Calculated properties

| Compound | Case | Functional | Remark | 0 K thermochemical threshold energy [eV] |
|---|---|---|---|---|
| gas-phase ion-pair formation e⁻ + InH(NMe2)2 → InH(NMe2)⁺ + NMe2⁻ + e⁻ | - | PBE0-D3(BJ)//ωB97X-D3(BJ) | not checked against measurements | 8.41 |
| fragmentation of a free Ga(OAc) molecule into Ga⁺ + OAc⁻ by inelastic electron scattering | - | r2SCAN-D4//ωB97X-D3(BJ) | not checked against measurements | 7.72 |
| gas-phase dissociative ionization e⁻ + SiH2(SMe2) → SiH2 + Me2S⁺ + 2 e⁻ | - | r2SCAN-D4//ωB97X-D3(BJ) | not checked against measurements | 9.73 |
| gas-phase dissociative electron attachment e⁻ + GaMe → Ga + CH3⁻ | - | ωB97M-V//ωB97X-D3(BJ) | not checked against measurements | 2.62 |
| gas-phase dissociative ionization e⁻ + GaMeF2 → GaMeF⁺ + F + 2 e⁻ | - | B2GP-PLYP-D3(BJ)//ωB97X-D3(BJ) | not checked against measurements | 12.75 |
| gas-phase ion-pair formation e⁻ + BH2(NHMe) → BH(NHMe)⁺ + H⁻ + e⁻ | - | B2GP-PLYP-D3(BJ)//ωB97X-D3(BJ) | not checked against measurements | 10.52 |
| electron-induced dipolar dissociation of gaseous TaOI into I⁻ and TaO⁺ | - | ωB97M-V//ωB97X-D3(BJ) | not checked against measurements; a ground state's spin is unsure | 7.89 |
| the gas-phase dissociative ionization e⁻ + ScCl3(PH3) → ScCl3 + PH3⁺ + 2 e⁻ | - | PBE0-D3(BJ)//ωB97X-D3(BJ) | not checked against measurements | 10.66 |
| gas-phase dissociative electron attachment e⁻ + SnMeI → SnI + CH3⁻ | - | PBE0-D3(BJ)//ωB97X-D3(BJ) | not checked against measurements | 2.32 |
| H⁻ production by DEA to gas-phase H₂NO with HNO as the neutral fragment | - | CCSD(T)//ωB97X-D3(BJ) | not checked against measurements | 1.89 |
| gas-phase dissociative ionization e⁻ + ZnEt(SiMe3) → ZnEt⁺ + SiMe3 + 2 e⁻ | - | B2GP-PLYP-D3(BJ)//ωB97X-D3(BJ) | not checked against measurements | 9.72 |
| reaction CF₂I₂(g) + e⁻ → CF₂I⁺(g) + I(g) + 2e⁻ | - | CCSD(T)//ωB97X-D3(BJ) | - | 10.05 |
| gas-phase dissociative ionization e⁻ + InCl3(PMe3) → InCl3⁺ + PMe3 + 2 e⁻ | - | ωB97M-V//ωB97X-D3(BJ) | not checked against measurements | 12.49 |
| gas-phase dissociative ionization e⁻ + WO2(OiPr)2 → WO(OiPr)2⁺ + O + 2 e⁻ | - | PBE0-D3(BJ)//ωB97X-D3(BJ) | not checked against measurements | 13.76 |
| Mo(OH)₂⁻ formation through loss of neutral OH in DEA to gaseous Mo(OH)₃ | - | PBE0-D3(BJ)//ωB97X-D3(BJ) | not checked against measurements | 3.76 |
| S⁻ production by DEA to gas-phase VS₂ with VS as the neutral fragment | - | CCSD(T)//ωB97X-D3(BJ) | not checked against measurements; some of this molecule's thresholds have a large triples correction; spin-contaminated | 2.31 |
| SiH₂(OSiH₃)⁻ + H dissociation channel of electron attachment to an isolated (SiH₃)₂O molecule | - | r2SCAN-D4//ωB97X-D3(BJ) | not checked against measurements | 2.40 |
| H⁻ production by DEA to gas-phase CO(OH)₂ with HOCO₂ as the neutral fragment | parent molecule: carbonic acid | r2SCAN-D4//ωB97X-D3(BJ) | not checked against measurements | 3.59 |
| gas-phase ion-pair formation e⁻ + GaMe2Et → GaMeEt⁺ + CH3⁻ + e⁻ | - | CCSD(T)//ωB97X-D3(BJ) | not checked against measurements | 9.08 |
| gas-phase dissociative ionization e⁻ + SiBr(OMe)2 → SiBr(OMe) + OCH3⁺ (rearranged) + 2 e⁻ | - | CCSD(T)//ωB97X-D3(BJ) | not checked against measurements | 10.04 |
| gas-phase dissociative electron attachment e⁻ + InH2Ph → InHPh⁻ + H | - | PBE0-D3(BJ)//ωB97X-D3(BJ) | not checked against measurements | 1.41 |
| gas-phase dissociative electron attachment e⁻ + Ru(CO)3(PMe3) → Ru(CO)3⁻ + PMe3 | - | B2GP-PLYP-D3(BJ)//ωB97X-D3(BJ) | not checked against measurements | 0.44 |
| gas-phase DEA channel SnCl₂(thf) + e⁻ → SnCl(thf)⁻ (weakly bound fragment complex) + Cl | thf: tetrahydrofuran | PBE0-D3(BJ)//ωB97X-D3(BJ) | not checked against measurements | 3.05 |
| gas-phase electron-impact dissociative ionization e + MoO(OH) → MoO⁺ + OH + 2e | - | CCSD(T)//ωB97X-D3(BJ) | not checked against measurements; some of this molecule's thresholds have a large triples correction; a ground state's spin is unsure | 12.44 |
| reaction TiHCl₃(g) + e⁻ → TiHCl₂⁺(g) + Cl(g) + 2e⁻ | - | PBE0-D3(BJ)//ωB97X-D3(BJ) | not checked against measurements; a ground state's spin is unsure | 12.81 |
| gas-phase dissociative ionization e⁻ + Hf(vinyl)Cl3 → Hf(vinyl)Cl2 + Cl⁺ + 2 e⁻ | - | ωB97M-V//ωB97X-D3(BJ) | not checked against measurements | 18.23 |
| RuBr₄⁻ + O dissociation channel of electron attachment to an isolated RuOBr₄ molecule | - | r2SCAN-D4//ωB97X-D3(BJ) | not checked against measurements; a ground state's spin is unsure | -0.11 |
| the gas-phase dissociative electron attachment e⁻ + SnCl2(OMe) → SnCl2⁻ + OCH3 | - | B2GP-PLYP-D3(BJ)//ωB97X-D3(BJ) | not checked against measurements | -0.28 |
| the gas-phase dissociative ionization e⁻ + MoO2Cl → MoOCl⁺ + O + 2 e⁻ | - | r2SCAN-D4//ωB97X-D3(BJ) | not checked against measurements | 14.83 |
| the gas-phase dissociative ionization e⁻ + CF3CF=CHF → CF3CCHF⁺ (rearranged) + F + 2 e⁻ | parent molecule: (Z)-1,2,3,3,3-pentafluoropropene | CCSD(T)//ωB97X-D3(BJ) | - | 13.08 |
| gas-phase ion-pair formation e⁻ + Ru(Me-amd)(CO)2 → Ru(CO)2⁺ + Me-amd⁻ + e⁻ | Me-amd: N,N'-dimethylacetamidinato | r2SCAN-D4//ωB97X-D3(BJ) | not checked against measurements | 9.94 |
| gas-phase dissociative ionization e⁻ + SiMe2(NHMe) → SiMe2 + NHMe⁺ (rearranged) + 2 e⁻ | - | PBE0-D3(BJ)//ωB97X-D3(BJ) | not checked against measurements | 9.33 |